Calculated properties

PBE run on 3C-AlN, (1 1 0)-oriented surface, 6.2 Å film finished: mean distance to the closest neighbouring atom = 1.834 Å, vertical distance between the film's topmost and bottommost nuclei = 4.649 Å, shortest interatomic distance = 1.796 Å
PBEsol run on Al₄GaP₂Sb₃ (#160), (112̄0)-oriented surface, 8.3 Å film finished: mean distance to the closest neighbouring atom = 2.495 Å, vertical distance between the film's topmost and bottommost nuclei = 7.306 Å, shortest interatomic distance = 2.321 Å
PBE+D3(BJ) run on HfZrS4 (C2/m), sheet, 2 layers finished: mean distance to the closest neighbouring atom = 2.541 Å, height difference Δz between the highest and lowest atoms = 8.688 Å, average layer-to-layer distance = 5.767 Å
PBE run on ZrSnSe4 (Imma), (110) surface, 5.4 Å film finished: mean distance to the closest neighbouring atom = 2.561 Å, vertical distance between the film's topmost and bottommost nuclei = 3.817 Å, shortest interatomic distance = 2.521 Å
r2SCAN run on SrBiO2I (Cmcm), (100) surface, 8.8 Å film finished: mean distance to the closest neighbouring atom = 2.454 Å, vertical distance between the film's topmost and bottommost nuclei = 8.572 Å, shortest interatomic distance = 2.071 Å
r2SCAN run on F₃MgNa (#62), (0 0 1)-oriented surface, 10.7 Å film finished: mean distance to the closest neighbouring atom = 2.010 Å, vertical distance between the film's topmost and bottommost nuclei = 9.755 Å, shortest interatomic distance = 1.887 Å
r2SCAN run on LiSc2Pt (Fm-3m), (110) surface, 4.6 Å film finished: mean distance to the closest neighbouring atom = 2.693 Å, vertical distance between the film's topmost and bottommost nuclei = 2.705 Å, shortest interatomic distance = 2.610 Å
PBE run on full-Heusler Co₂GaMn, (1 1 0)-oriented surface, 6.1 Å film finished: mean distance to the closest neighbouring atom = 2.422 Å, vertical distance between the film's topmost and bottommost nuclei = 4.333 Å, shortest interatomic distance = 2.371 Å
PBE run on Na₆Sn₂Zn (#12), (0 1 0)-oriented surface, 5.5 Å film finished: mean distance to the closest neighbouring atom = 2.881 Å, vertical distance between the film's topmost and bottommost nuclei = 3.266 Å, shortest interatomic distance = 2.588 Å
PBE run on Ni2Ge (Pnma), (010) surface, 7.7 Å film finished: mean distance to the closest neighbouring atom = 2.386 Å, vertical distance between the film's topmost and bottommost nuclei = 6.095 Å, shortest interatomic distance = 2.358 Å
PBEsol run on CoMn (#187), (112̄0)-oriented surface, 7.3 Å film (remark: doubtful) finished: mean distance to the closest neighbouring atom = 2.328 Å, vertical distance between the film's topmost and bottommost nuclei = 5.917 Å, shortest interatomic distance = 2.311 Å
PBEsol run on AgCuIn₄ (#67), (1 1 0)-oriented surface, 9.4 Å film finished: mean distance to the closest neighbouring atom = 2.698 Å, vertical distance between the film's topmost and bottommost nuclei = 8.068 Å, shortest interatomic distance = 2.459 Å
PBE run on Cu2NiSn (Cmcm), (001) surface, 6.5 Å film finished: mean distance to the closest neighbouring atom = 2.612 Å, vertical distance between the film's topmost and bottommost nuclei = 4.792 Å, shortest interatomic distance = 2.576 Å
PBEsol run on cassiterite (O₂Sn), (1 0 0)-oriented surface, 7.2 Å film finished: mean distance to the closest neighbouring atom = 2.031 Å, vertical distance between the film's topmost and bottommost nuclei = 6.892 Å, shortest interatomic distance = 2.012 Å
PBEsol run on CoAs (Pnma), (010) surface, 6.9 Å film finished: mean distance to the closest neighbouring atom = 2.265 Å, vertical distance between the film's topmost and bottommost nuclei = 5.344 Å, shortest interatomic distance = 2.234 Å
PBE run on CN₂NbTa₂ (#38), (0 1 0)-oriented surface, 18.5 Å film finished: mean distance to the closest neighbouring atom = 2.081 Å, vertical distance between the film's topmost and bottommost nuclei = 17.52 Å, shortest interatomic distance = 1.979 Å
PBE run on As₄In₅P (#119), (1 0 0)-oriented surface, 8.7 Å film finished: mean distance to the closest neighbouring atom = 2.631 Å, vertical distance between the film's topmost and bottommost nuclei = 7.192 Å, shortest interatomic distance = 2.551 Å
rev-vdW-DF2 run on AuI₄Tl (#14), two-dimensional crystal, 1 layer finished: mean distance to the closest neighbouring atom = 2.820 Å, height difference Δz between the highest and lowest atoms = 3.788 Å, unit cell dimension a = 4.465 Å, b = 7.833 Å
PBEsol run on AsLiSiZr (#129), (1 0 0)-oriented surface, 7.3 Å film finished: mean distance to the closest neighbouring atom = 2.514 Å, vertical distance between the film's topmost and bottommost nuclei = 6.230 Å, shortest interatomic distance = 2.460 Å
PBEsol run on InN₄Sc₂Y (#139), (1 0 0)-oriented surface, 9.3 Å film finished: mean distance to the closest neighbouring atom = 2.221 Å, vertical distance between the film's topmost and bottommost nuclei = 7.184 Å, shortest interatomic distance = 2.145 Å
PBEsol run on CW (#63), (0 0 1)-oriented surface, 5.9 Å film finished: mean distance to the closest neighbouring atom = 2.012 Å, vertical distance between the film's topmost and bottommost nuclei = 4.380 Å, shortest interatomic distance = 1.964 Å
PBE run on As₃Ga₅Sb₂ (#5), (1 0 0)-oriented surface, 9.4 Å film finished: mean distance to the closest neighbouring atom = 2.559 Å, shortest interatomic distance = 2.478 Å
r2SCAN+D3(BJ) run on rhombohedral Bi₂Te₃, two-dimensional crystal, 1 layer finished: mean distance to the closest neighbouring atom = 3.095 Å, height difference Δz between the highest and lowest atoms = 7.550 Å, unit cell dimension a = 4.374 Å
PBEsol run on MgZnO2 (Pmc21), (010) surface, 11.2 Å film finished: mean distance to the closest neighbouring atom = 1.930 Å, vertical distance between the film's topmost and bottommost nuclei = 9.310 Å, shortest interatomic distance = 1.888 Å